Computed values

formula; space group; measured; method; remark; energy of formation [eV/atom]
Na₂SbNbO₆; P4/mmm; -; SCAN; doubtful: it includes the strain energy of another functional's geometry; -2.26
NbWFe₂Ga₄Ge₄; I4̄2m; -; DFT (LDA); not the ground state; -0.07
Ta₂Nb₂MoC₅; R3̄m; -; PET-MAD-S 1.6 (machine-learned potential); -; -0.56
Fe₃TeO₆; R3; -; rSCAN; doubtful: it includes the strain energy of another functional's geometry; -1.34
thallium(I) iodide (TlI); P6₃/mmc; TlI (Cmcm): formation enthalpy -29.6 kcal/mol (single crystal, 298 K); DFT (LDA); -; -0.77
NbMo3C2N2; P3m1; -; PET-MAD-S 1.6 (machine-learned potential); -; -0.42
Li₂TaNbSe₆; R3; -; DFT-PBE; doubtful: it includes the strain energy of another functional's geometry; -0.77
SnMo₃Te₈; Pmm2; -; rVV10; -; -0.03
RhCo; P-6m2; -; DFT-PBEsol; doubtful: it includes the strain energy of another functional's geometry; 0.08
Ba₂SrHf₃O₉; Cmmm; -; SevenNet-l3i5 (machine-learned potential); -; -3.38
ScInO₃; R3c; -; RPBE; doubtful: it includes the strain energy of another functional's geometry; -2.34
Sr₃ScNbO₇; I4mm; -; SevenNet-l3i5 (machine-learned potential); -; -2.97
barium nickel fluoride (BaNiF₄); Cmc2₁; -; PBE+U; -; -3.29
ZrWTe₈; P422; -; DFT-PBEsol; -; -0.30
ordered ZnS₀.₅Se₀.₅; Cm; -; PET-OMat-S+D3(BJ) (machine-learned potential); -; -0.76
strontium germanate (SrGeO₃); R32; -; DFT-PBE; -; -1.94